Simulation summary

We ran PBEsol on the Σ17 (410)[001] symmetric tilt grain boundary in fcc Ir (remark: the same calculation in r2SCAN missed its lab check) and found that its GBE (grain boundary energy) is 2.175 J m-2.
When the asymmetric 52.2° grain boundary (3 -4 0)/(2 -11 10) (Σ75) in CsCl-type RuAl is calculated with PBEsol (remark: not checked against measurements), the grain boundary energy (γgb) is 1.67 J m-2.
We ran r2SCAN on the Σ3 (111)[1-10] symmetric tilt grain boundary in rock-salt ZrN (remark: not checked against measurements) and found that its grain boundary energy (γgb) is 0.054 J m-2 and its excess volume per area, ΔV/A is 0.08 Å.
We ran PBEsol on the (021) twin boundary in monoclinic ZrO2 (remark: not checked against measurements; a lower structure may exist; may depend on the cell's size) and found that its GBE (grain boundary energy) is 1.393 J m-2.
We ran RPBE on the Σ5 (210)[001] symmetric tilt grain boundary in bcc Mo (remark: the same calculation in r2SCAN missed its lab check) and found that its GBE (grain boundary energy) is 1.931 J m-2.
We ran r2SCAN on a Σ = 83 (119) symmetric tilt grain boundary about the [1-10] axis in fcc Au (remark: this method missed its lab check; a lower structure may exist; may depend on the cell's size) and found that its GBE (grain boundary energy) is 0.289 J m-2 and its GB excess volume per unit area is 0.24 Å.
When the (32-53) twin boundary in ruthenium with the hexagonal close-packed structure is calculated with PBEsol (remark: the same calculation in r2SCAN missed its lab check), the GBE (grain boundary energy) is 2.247 J m-2.
We ran PBEsol on the asymmetric 48.6° grain boundary (2 -5 0)/(-14 -1 8) (Σ87) in fcc Rh (remark: not checked against measurements) and found that its grain boundary energy (γgb) is 1.87 J m-2.
We ran r2SCAN on the asymmetric 46.4° grain boundary (12 -11 5)/(16 -3 -5) (Σ29) in CsCl-type RhAl (remark: not checked against measurements) and found that its grain boundary energy (γgb) is 1.65 J m-2.
When the symmetric Σ25 (430) [001] tilt grain boundary of FCC Cu is calculated with RPBE (remark: the same calculation in r2SCAN missed its lab check; may depend on the cell's size), the GBE (grain boundary energy) is 0.571 J m-2.
We ran r2SCAN on the Σ5 (310)[001] symmetric tilt grain boundary in fcc Al (remark: this method missed its lab check) and found that its grain boundary energy (γgb) is 0.631 J m-2 and its excess volume per area, ΔV/A is 0.43 Å.
We ran PBEsol on the Σ3 (11-1)/(-1-15) ATGB with a [1-10] tilt axis in bcc-Ta (remark: the same calculation in r2SCAN missed its lab check) and found that its GBE (grain boundary energy) is 0.628 J m-2.
We ran PBEsol on the Σ15 (5-12)[11-2] symmetric tilt grain boundary in rock-salt TiN (remark: not checked against measurements) and found that its GBE (grain boundary energy) is 2.783 J m-2.
We ran PBEsol on the Σ11 (77-1)/(-5-57)[1-10] asymmetric tilt grain boundary in diamond-cubic Si (remark: not checked against measurements; a lower structure may exist; may depend on the cell's size) and found that its GBE (grain boundary energy) is 0.498 J m-2.
When the Σ3 (112)[1-10] symmetric tilt grain boundary in rock-salt TiC is calculated with RPBE (remark: not checked against measurements), the GBE (grain boundary energy) is 1.645 J m-2.
When the Σ7 (111) twist grain boundary in fluorite CoSi2 is calculated with PBEsol (remark: not checked against measurements; may include another fault beside the boundary; a lower structure may exist), the GBE (grain boundary energy) is 1.100 J m-2.
When the (121) twin interface in monoclinic HfO2 is calculated with r2SCAN (remark: not checked against measurements), the GBE (grain boundary energy) is 1.461 J m-2 and the GB excess volume per unit area is 0.15 Å.
When symmetric [1-100] tilt GB on the (11-21) plane in hcp Re is calculated with PBEsol (remark: the same calculation in r2SCAN missed its lab check; sensitive to the k-points), the GBE (grain boundary energy) is 0.254 J m-2.
We ran r2SCAN on the Σ5 (210)[001] symmetric tilt grain boundary in rutile SnO2 (remark: not checked against measurements; may depend on the cell's size) and found that its GBE (grain boundary energy) is 1.432 J m-2 and its GB excess volume per unit area is 0.12 Å.
When symmetric [1-210] tilt GB on the (30-32) plane in hcp Ti is calculated with PBEsol (remark: the same calculation in r2SCAN missed its lab check; may depend on the cell's size), the GBE (grain boundary energy) is 0.590 J m-2.
When the Σ3 (441)/(225)[1-10] asymmetric tilt interface of CsCl-structured NiAl is calculated with r2SCAN (remark: not checked against measurements; a lower structure may exist), the grain boundary energy (γgb) is 0.837 J m-2 and the excess volume per area, ΔV/A is 0.33 Å.
When the asymmetric 21.8° grain boundary (1 -5 3)/(1 -17 5) (Σ21) in CsCl-type IrAl is calculated with PBEsol (remark: not checked against measurements), the grain boundary energy (γgb) is 1.6 J m-2.
When the Σ39 (752)[-111] symmetric tilt grain boundary in bcc W is calculated with r2SCAN (remark: this method missed its lab check), the GBE (grain boundary energy) is 2.730 J m-2 and the GB excess volume per unit area is 0.32 Å.
We ran PBEsol on the Σ5 (001) twist grain boundary in bcc Fe (remark: the same calculation in r2SCAN missed its lab check) and found that its GBE (grain boundary energy) is 2.045 J m-2.
When the asymmetric 33.6° grain boundary (-2 -13 5)/(-3 -3 2) (Σ33) in fcc Ag is calculated with PBEsol (remark: not checked against measurements; sensitive to the k-points), the grain boundary energy (γgb) is 0.73 J m-2.
We ran r2SCAN on the (118)[1-10] symmetric tilt grain boundary in C11b WSi2 (remark: not checked against measurements) and found that its grain boundary energy (γgb) is 2.327 J m-2 and its excess volume per area, ΔV/A is 0.34 Å.
When symmetric [1-100] tilt GB on the (11-26) plane in hcp Os is calculated with RPBE (remark: the same calculation in r2SCAN missed its lab check), the GBE (grain boundary energy) is 2.203 J m-2.
We ran r2SCAN on the (21-32) twin boundary in WC-type WC (remark: not checked against measurements) and found that its grain boundary energy (γgb) is 3.679 J m-2 and its excess volume per area, ΔV/A is 0.23 Å.
We ran RPBE on the Σ17(334)[1-10] STGB in bcc Nb (remark: the same calculation in r2SCAN missed its lab check) and found that its GBE (grain boundary energy) is 1.075 J m-2.
When the asymmetric 90° grain boundary (1 -1 0)/(0 0 -1) in D023 Al3Zr is calculated with PBEsol (remark: not checked against measurements), the grain boundary energy (γgb) is 1 J m-2.
We ran PBEsol on a (30-34) twin boundary in TaN with the WC structure (remark: not checked against measurements; a lower structure may exist) and found that its GBE (grain boundary energy) is 2.594 J m-2.
We ran r2SCAN on the asymmetric (-7 -3 2)/(1 -3 2) interface between θ-CuAl2 grains misoriented by 83° (remark: not checked against measurements) and found that its grain boundary energy (γgb) is 0.34 J m-2.